Simulation summary

NaCuSc2Se4 in Cmcm, #63
functional: r²SCAN
electron mass (along a): 0.37 m_e
electron mass (along b): 1.7 m_e
electron mass (along c): 12 m_e

Y2AgSn3 in Fmmm, #69
functional: r²SCAN
volume: 24.9 Å³/atom

VWAl in P3m1, #156
functional: r²SCAN
shear modulus: 98.3 GPa
Young's modulus: 255 GPa
Poisson ratio: 0.30
density: 9.88 g/cm³
hydrostatic bulk modulus: 207 GPa
universal anisotropy index: 1.3

CaPtAl11 in C2/m, #12
functional: r²SCAN
states at Fermi level with spin-orbit coupling: 0.37 per eV per atom
cohesive energy with spin-orbit coupling: 3.84 eV/atom

V2Pt9In in P4/mmm, #123
functional: r²SCAN
quadrupole coupling size (In): 57.8 MHz
highest NQR line (In): 9.63 MHz

Zr2V3Mo in R-3m, #166
functional: r²SCAN
remark: metallic, and in good metals electrons carry most of the heat
bulk over shear modulus: 3.99
longitudinal sound speed: 5.16 km/s
transverse sound speed: 2.24 km/s
mean sound speed: 2.53 km/s
Debye temperature: 292 K
minimum lattice thermal conductivity: 0.81 W/(m K)

CaLaIr4Ga4 in P4/mmm, #123
functional: r²SCAN
shear modulus: 54.0 GPa
Young's modulus: 141 GPa
Poisson ratio: 0.31
density: 11 g/cm³
hydrostatic bulk modulus: 122 GPa
universal anisotropy index: 0.20

tripotassium hexafluorocuprate in P-1, #2
functional: r²SCAN
calculated least direct gap: 2.34 eV